baddeleyite (ZrO₂), ruthenium at the zirconium position by r²SCAN (remark: the spin is unsure) -> number of singly occupied orbitals in the -2 charge state 0.0, number of singly occupied orbitals in the -4 charge state 0.0, local magnetic moment on the Ru atom in charge state +3, within its PAW sphere 0.73 μB, local magnetic moment on the Ru atom in charge state +2, within its PAW sphere 1.36 μB, local magnetic moment on the Ru atom in charge state +1, within its PAW sphere 2.13 μB, local magnetic moment on the Ru atom in charge state 0, within its PAW sphere 1.57 μB
2H-MoSe₂, boron at the selenium position by r²SCAN+rVV10 -> number of singly occupied orbitals in the 0 charge state 1, number of singly occupied orbitals in the -1 charge state 0.0, local magnetic moment on the B atom in charge state 0, within its PAW sphere 0.04 μB
triclinic HfZrO₄ (P-1, #2), bromine at the oxygen position, ordered alloy, Wyckoff position 2i with 1 Hf, 2 Zr and 1 O neighbors at an average distance of 2.20 Å by r²SCAN -> number of singly occupied orbitals in the +1 charge state 0.0, number of singly occupied orbitals in the 0 charge state 1
cubic In₃AlAs₄ (P-43m, #215), boron at the arsenic position, chemically ordered alloy by r²SCAN+rVV10 -> number of singly occupied orbitals in the 0 charge state 0.0, number of singly occupied orbitals in the -1 charge state 1, number of singly occupied orbitals in the -2 charge state 0.0, local magnetic moment on the B atom in charge state -1, within its PAW sphere 0.17 μB
alpha-GeSe (Pnma), N on Se's site by r²SCAN+rVV10 -> number of singly occupied orbitals in the 0 charge state 1, number of singly occupied orbitals in the -1 charge state 0.0, local magnetic moment on the N atom in charge state 0, within its PAW sphere 0.10 μB
trigonal LiNbO₃, magnesium at an interstitial site by r²SCAN (remark: a lower state may be missing) -> number of singly occupied orbitals in the +1 charge state 1
3C-SiC (F-43m), Cl on C's site by r²SCAN -> number of singly occupied orbitals in the +3 charge state 0.0, number of singly occupied orbitals in the +2 charge state 1, number of singly occupied orbitals in the +1 charge state 0.0, local magnetic moment on the Cl atom in charge state +2, within its PAW sphere 0.01 μB
cristobalite-like GeSe₂ (I-42d, #122), carbon at the selenium position by r²SCAN+rVV10 -> number of singly occupied orbitals in the 0 charge state 0.0, number of singly occupied orbitals in the -1 charge state 1, number of singly occupied orbitals in the -2 charge state 0.0, local magnetic moment on the C atom in charge state -1, within its PAW sphere 0.30 μB